First-principles data

compound, system, theory, remark, result
(101) surface of α-cristobalite SiO2 with a single-silanol density of 4.9 nm⁻², "C atom (in C3H8O3V; bonded to 3 H and C; one of 2 alike) of the adsorbed product of the step O-VO(OiPr)2* + H2O → O-VO(OH)(OiPr)* + iPrOH (earlier: VO(OiPr)3 binds at O-H and loses OiPr as iPrOH), adsorption density 0.61 nm⁻²", r²SCAN ΔSCF on r²SCAN+rVV10 geometries, not checked against measurements; the product may have lower forms, core-level C 1s binding-energy shift (relative to C bonded to 3 H and C in gaseous VO(OiPr)3) -0.19 eV; initial-state part of the C 1s shift (relative to C bonded to 3 H and C in gaseous VO(OiPr)3) 0.44 eV; final-state (screening) part of the C 1s shift (relative to C bonded to 3 H and C in gaseous VO(OiPr)3) -0.63 eV
hydroxylated α-Al2O3(0001) (15.3 bridging OH/nm²), "C atom (in a molecule with no bond to the surface; bonded to N and 3 C; one of 2 alike) of intact adsorbed Mo(NtBu)2(NMe2)2, adsorption density 0.73 nm⁻²", r²SCAN ΔSCF on r²SCAN+rVV10 geometries, not checked against measurements, core-level C 1s binding-energy shift (relative to C bonded to N and 3 C in gaseous Mo(NtBu)2(NMe2)2) -0.63 eV; initial-state part of the C 1s shift (relative to C bonded to N and 3 C in gaseous Mo(NtBu)2(NMe2)2) 0.02 eV; final-state (screening) part of the C 1s shift (relative to C bonded to N and 3 C in gaseous Mo(NtBu)2(NMe2)2) -0.65 eV
"aminated monoclinic HfO2(001), with 3.8 bridging NH2 and 3.8 bridging OH per nm²", "C atom (bonded to 2 O, and to O of the surface) of intact adsorbed CO2, coverage 0.95 per nm²", r²SCAN ΔSCF on r²SCAN+rVV10 geometries, "not checked against measurements; the surface is metastable, as it has a lower form; at best metastable, as a reacted form is lower; less sure, as electrons probably drifted into a level that the hole pulls down", C 1s CLS relative to C coordinated to 2 O in an isolated CO2 molecule -4.04 eV; core-hole screening part of the C 1s CLS relative to C coordinated to 2 O in an isolated CO2 molecule -2.67 eV